According to DFT-PBE, TbVO4 (I41/amd) (remark: 4f levels left out) has a calculated min. direct gap of 2.91 eV.